First-principles data

| crystal | case | functional | d_Mo-O [Å] | min. Mo-Mo bond distance [Å] | largest bonded Mo–Mo distance [Å] | r(Mo_surf–F_ads) [Å] |
|---|---|---|---|---|---|---|
| (110) surface of molybdenum with a 2×1 superstructure of oxygen in threefold hollows at half-monolayer coverage | surface Mo atom (bonded to O and 10 Mo, and to F of the adsorbate; 1.1 Å below the adsorbate-free surface's top heavy atom; one of 2 alike) beside adsorbed atomic F, coverage = 0.89/nm2 | r2SCAN+rVV10 | 2.05 | 2.60 | 3.24 | 2.31 |